Simulation summary

SrAsS3 (No. 1) was studied in r²SCAN+rVV10, where its bulk-to-shear modulus ratio equals 3.62, its longitudinal sound velocity equals 3.37 km s⁻¹, its speed of sound (transverse waves) equals 1.52 km s⁻¹, its average speed of sound equals 1.71 km s⁻¹, its Debye temperature equals 169 K and its amorphous limit of the lattice thermal conductivity equals 0.39 W/mK. Ga-1212 (Sr2PrCu2GaO7) was studied in DFT-r2SCAN, where its bulk-to-shear modulus ratio equals 2.04, its longitudinal sound velocity equals 5.90 km s⁻¹, its speed of sound (transverse waves) equals 3.21 km s⁻¹, its average speed of sound equals 3.59 km s⁻¹, its Debye temperature equals 450 K and its amorphous limit of the lattice thermal conductivity equals 1.2 W/mK. Within r²SCAN+rVV10, C8H10CdK2N2 (No. 15) is found to have a bulk-to-shear modulus ratio of 2.02, a longitudinal sound velocity of 3.21 km s⁻¹, a speed of sound (transverse waves) of 1.75 km s⁻¹, an average speed of sound of 1.96 km s⁻¹, a Debye temperature of 245 K and an amorphous limit of the lattice thermal conductivity of 0.66 W/mK. Within DFT-r2SCAN, Sr5O(AsO4)3 (No. 176) is found to have a bulk-to-shear modulus ratio of 2.19, a longitudinal sound velocity of 5.18 km s⁻¹, a speed of sound (transverse waves) of 2.76 km s⁻¹, an average speed of sound of 3.09 km s⁻¹, a Debye temperature of 369 K and an amorphous limit of the lattice thermal conductivity of 0.96 W/mK. Within DFT-r2SCAN, Rb2PdF6 (No. 186) is found to have a bulk-to-shear modulus ratio of 1.99, a longitudinal sound velocity of 3.09 km s⁻¹, a speed of sound (transverse waves) of 1.69 km s⁻¹, an average speed of sound of 1.89 km s⁻¹, a Debye temperature of 220 K and an amorphous limit of the lattice thermal conductivity of 0.55 W/mK. Within DFT-r2SCAN, Ca2Ir3PtGe4 (No. 115) (remark: metallic, and in good metals electrons carry most of the heat) is found to have a bulk-to-shear modulus ratio of 3.79, a longitudinal sound velocity of 4.30 km s⁻¹, a speed of sound (transverse waves) of 1.90 km s⁻¹, an average speed of sound of 2.14 km s⁻¹, a Debye temperature of 243 K and an amorphous limit of the lattice thermal conductivity of 0.65 W/mK. AuTeO4 (No. 12) was studied in DFT-r2SCAN, where its bulk-to-shear modulus ratio equals 1.67, its longitudinal sound velocity equals 4.86 km s⁻¹, its speed of sound (transverse waves) equals 2.81 km s⁻¹, its average speed of sound equals 3.12 km s⁻¹, its Debye temperature equals 396 K and its amorphous limit of the lattice thermal conductivity equals 1.1 W/mK. Within r²SCAN+U, Mg2MnF6 (No. 136) is found to have a bulk-to-shear modulus ratio of 2.31, a longitudinal sound velocity of 6.81 km s⁻¹, a speed of sound (transverse waves) of 3.57 km s⁻¹, an average speed of sound of 3.99 km s⁻¹, a Debye temperature of 525 K and an amorphous limit of the lattice thermal conductivity of 1.5 W/mK.